{"formula": "Ga2 Se1 Te2", "sg": "Imm2, #44", "xc": "r2SCAN+rVV10", "closest Ga–Se contact distance [Å]": 2.35, "closest Ga–Te contact distance [Å]": 2.64}
{"formula": "Ga1 Ni4 Sc1", "sg": "F-43m, #216", "xc": "r²SCAN", "imaginary part of the interband dielectric function at 0.5 eV": 131, "imaginary part of the interband dielectric function at 0.75 eV": 58, "imaginary part of the interband dielectric function at 1 eV": 48, "imaginary part of the interband dielectric function at 1.25 eV": 42, "imaginary part of the interband dielectric function at 1.5 eV": 36, "imaginary part of the interband dielectric function at 2 eV": 14}
{"formula": "Au1 Co6 Y12", "sg": "Im-3, #204", "xc": "r²SCAN", "d ln M/d ln V": 3.69, "bulk modulus [GPa]": 51.1}
{"formula": "Au4 Ga2 Sc3 Zn2", "sg": "P-3m1, #164", "xc": "r²SCAN", "electric field gradient (EFG) V_zz at zinc nuclei [×10²¹ V/m²]": 1.02, "EFG asymmetry (Zn)": 0.00, "absolute value of eQV_zz/h at the zinc nucleus [MHz]": 3.02, "maximum zinc nuclear quadrupole resonance (NQR) frequency [MHz]": 0.906, "electric field gradient (EFG) V_zz at gallium nuclei [×10²¹ V/m²]": 9.69, "EFG asymmetry (Ga)": 0.00}
{"formula": "NaRaY(BO3)2", "sg": "R-3", "xc": "r2SCAN shifted to the HSE06 gap", "RI at 589 nm (polarization ⊥ c)": 1.73, "n (E ∥ c, λ = 589 nm)": 1.69}
{"formula": "Nd3 Os1", "sg": "Pnma, #62", "xc": "r²SCAN", "remark": "4f levels left out", "calculated band gap with SOC [eV]": 0.00}
{"formula": "pyrochlore Sn2Ta2O7", "xc": "r2SCAN shifted to the HSE06 gap", "long-wavelength refractive index": 2.55, "electronic part of the relative permittivity (ε_el)": 6.51, "refractive index at a wavelength of 589 nm": 2.89, "direct optical absorption onset E_onset at 1 μm⁻¹ [eV]": 2.46, "calculated absorption onset energy minus bandgap [eV]": 0.15, "direct optical absorption onset E_onset at 10 μm⁻¹ [eV]": 2.49}
{"formula": "Ce1 Li3 S3", "sg": "R-3, #148", "xc": "r²SCAN", "hole effective density of states (Nv) at 300 K [cm⁻³]": 1.2e+21, "energy separation to the next valence band of the same spin [eV]": 0.00, "energy separation between the spin-up and spin-down valence-band maxima [eV]": 2.08}